Computed values

trigonal AcRhPuO₆ [P312, no. 149]
functional: r2SCAN+U
rhodium 4d occupation number per atom: 7.1
mean energy of the filled rhodium 4d states measured from the valence band edge: -2.86 eV
actinium 6d occupation number per atom: 0.9
mean energy of the filled actinium 6d states measured from the valence band edge: -3.89 eV
actinium 5f occupation number per atom: 0.4
mean energy of the filled actinium 5f states measured from the valence band edge: -3.20 eV

LuPdCuCd [F-43m]
functional: r²SCAN
copper 3d occupation number per atom: 9.7
E_F-referenced center of mass of the occupied Cu 3d partial DOS: -3.10 eV
cadmium 4d occupation number per atom: 9.9
E_F-referenced center of mass of the occupied Cd 4d partial DOS: -8.97 eV

CsAcSnS4 [P21/m]
functional: r2SCAN+rVV10
cesium 5p occupation number per atom: 6.0
mean energy of the filled cesium 5p states measured from the valence band edge: -7.48 eV
actinium 6d occupation number per atom: 1.7
actinium 5f occupation number per atom: 0.5
mean energy of the filled actinium 5f states measured from the valence band edge: -2.86 eV
tin 5s occupation number per atom: 1.1

hexagonal Hf₄ZnAlC₂ [P6̄m2, no. 187]
functional: r²SCAN
hafnium 5d occupation number per atom: 3.0
E_F-referenced center of mass of the occupied Hf 5d partial DOS: -2.55 eV
zinc 3d occupation number per atom: 9.9
E_F-referenced center of mass of the occupied Zn 3d partial DOS: -6.81 eV
aluminum 3p occupation number per atom: 2.3
E_F-referenced center of mass of the occupied Al 3p partial DOS: -2.23 eV

trigonal Pb₅Bi₂S₈ [P3̄m1, no. 164]
functional: r2SCAN+rVV10
lead 6s occupation number per atom: 1.9
mean energy of the filled lead 6s states measured from the valence band edge: -7.28 eV
lead 6p occupation number per atom: 1.5
bismuth 6s occupation number per atom: 2.0
mean energy of the filled bismuth 6s states measured from the valence band edge: -10.48 eV
bismuth 6p occupation number per atom: 2.2

orthorhombic Sc₂IrGa₃ [Fmmm, no. 69]
functional: r²SCAN
gallium 4p occupation number per atom: 2.4
E_F-referenced center of mass of the occupied Ga 4p partial DOS: -3.42 eV

monoclinic Ag₈In₂Ga [C2/m, no. 12]
functional: r²SCAN
silver 4d occupation number per atom: 9.8
E_F-referenced center of mass of the occupied Ag 4d partial DOS: -5.13 eV
indium 5s occupation number per atom: 1.3
E_F-referenced center of mass of the occupied In 5s partial DOS: -5.92 eV
indium 5p occupation number per atom: 2.5
E_F-referenced center of mass of the occupied In 5p partial DOS: -3.48 eV

cubic MgNiPtIn [F4̄3m, no. 216]
functional: r²SCAN
indium 5p occupation number per atom: 2.7
E_F-referenced center of mass of the occupied In 5p partial DOS: -3.76 eV